Simulation summary

We ran r2SCAN meta-GGA on C on O's site next to interstitial H in alpha-Al2O3 (R-3c) (charge -1, C1 symmetry, local vibrational mode: the 4th highest of 4, an asymmetric Al-C-Al stretch) (remark: its lab check passed, but had no case like this; may lie within the host's longitudinal optical band) and found that its change in harmonic wavenumber upon deuteration at the defect's H site is -6.3 cm⁻¹, its harmonic H/D frequency ratio with the defect's H replaced by D is 1.007 and its harmonic isotopic shift Δν relative to ¹²C on ¹³C labeling of the defect's C atom is -17.3 cm⁻¹.

When CH3NC* → CH2NC* + H* on Cu(111) is calculated with rev-vdW-DF2 (remark: not checked against measurements), the ΔE_rxn (species adsorbed separately) is 0.81 eV.

When a Ga atom (bonded to 4 O; 3.34 Å from the defect) at an O vacancy (charge +2; the missing O was bonded to 1 In and 2 Ga; nearest metals In at 1.8 Å, Ga at 2.1 Å, Ga at 2.9 Å, Zn at 3.2 Å and Ga at 3.3 Å) in amorphous InGaZnO_x (In/Ga/Zn molar ratio 1/2/1) is calculated with LAK on r²SCAN geometries (remark: such values missed their lab check; a learned potential made the glass), the ⁷¹Ga NMR quadrupolar coupling parameter C_Q is 26.9 MHz.

When the reaction Si-H + NH3 → Si-NH2 + H2 of one molecule with one Si-H bond in Si44N62H26 supercell representing amorphous SiN:H with 20 at% H (one 1.48 Å bond sampled as typical, leaving H initially bonded to 1 Si, attacked Si lying 1.48 Å from its H neighbour and 1.73, 1.74 and 1.81 Å from its three N neighbours) is calculated with r²SCAN+rVV10 (remark: this method missed its lab check on reaction energies; the glass is a bond-switching model; includes a lasting rearrangement of the glass), the energy of reaction (referenced to the free gas and pristine glass, with the byproduct desorbed to the gas phase, negative when favorable) is -0.39 eV.